When Hf4CdGa10Al in P4mm is calculated with r2SCAN+rVV10, the volume per atom is 16.9 Å3/atom.

We ran DFT-r2SCAN on EuMg₂As₂ in P3̄m1, #164 and found that its volume per atom is 24.2 Å3/atom.